Calculations on an O atom (bonded to 2 In, 1 Ga and 1 Zn at 1.90 to 2.32 Å) in InGaZnO4 (amorphous, low density, 4.75 g/cm³) (pristine, quenched model 7) with LAK on r²SCAN geometries (remark: such values missed their lab check; a learned potential made the glass) yield an oxygen-17 quadrupolar coupling C_Q of -2.25 MHz.